First-principles data

lead terbium selenide Pb3Tb14Se24 in C2 | r²SCAN+rVV10 | mean atomic volume: 24 Å3/atom
GaB31N32 in Imm2 | HSE06+D3 | mean atomic volume: 9 Å3/atom
Hf2Zr2O in C2/m | r2SCAN | mean atomic volume: 19 Å3/atom
Nd2HgO4 in C2/m | r2SCAN | mean atomic volume: 17 Å3/atom